## triclinic Mn3Al8CdSi (No. 1), near configuration
PBEsol+DMFT results
largest lasting moment of a d shell in the paramagnet: 1.286 μB
largest instantaneous moment of a d shell: 2.284 μB

## HgCoC4N4Se4 (I-4)
PBEsol+DMFT results
largest lasting moment of a d shell in the paramagnet: 2.745 μB
largest instantaneous moment of a d shell: 2.808 μB

## monoclinic ScMnCo2C (No. 10), Ga-for-Co substitution (GaCo), 1/12 substitution
PBEsol+DMFT results
largest lasting moment of a d shell in the paramagnet: 1.393 μB
largest instantaneous moment of a d shell: 2.260 μB

## trigonal NbW3Se5Te3 (No. 156), neutral Li interstitial (Li_i), periodic cell with 36 atoms
PBEsol+DMFT results
largest lasting moment of a d shell in the paramagnet: 0.206 μB
largest instantaneous moment of a d shell: 1.749 μB

## hexagonal VSn2 (No. 181), (0001) surface, 12.1 Å thick film
PBEsol+DMFT results
largest lasting moment of a d shell in the paramagnet: 2.912 μB
largest instantaneous moment of a d shell: 3.253 μB

## rhombohedral Ni6AgS8 (No. 148)
PBEsol+DMFT results
largest lasting moment of a d shell in the paramagnet: 0.139 μB
largest instantaneous moment of a d shell: 1.084 μB

## tetragonal Co2Al3 (No. 139)
PBEsol+DMFT results
largest lasting moment of a d shell in the paramagnet: 0.302 μB
largest instantaneous moment of a d shell: 1.334 μB
mass enhancement of the quasiparticles: 1.604

## CoNiAs (Pnma)
PBEsol+DMFT results
largest lasting moment of a d shell in the paramagnet: 0.104 μB
largest instantaneous moment of a d shell: 1.370 μB
mass enhancement of the quasiparticles: 1.385

## Zr3Co3Zn2Hg (Amm2)
PBEsol+DMFT results
largest lasting moment of a d shell in the paramagnet: 0.291 μB
largest instantaneous moment of a d shell: 1.421 μB
mass enhancement of the quasiparticles: 1.280

## MnZn2N3 (Cmc21)
PBEsol+DMFT results
remark: not the ground state
largest lasting moment of a d shell in the paramagnet: 1.791 μB
largest instantaneous moment of a d shell: 2.373 μB

## ScMnSi, (100) surface slab, ~8 Å thick, indexed on the ordered crystal's axes, outermost Mn replaced by V
PBEsol+DMFT results
largest lasting moment of a d shell in the paramagnet: 0.592 μB
largest instantaneous moment of a d shell: 2.045 μB
mass enhancement of the quasiparticles: 1.378

## monoclinic MnFe2PdCo2 (No. 10)
PBEsol+DMFT results
largest lasting moment of a d shell in the paramagnet: 3.762 μB
largest instantaneous moment of a d shell: 3.877 μB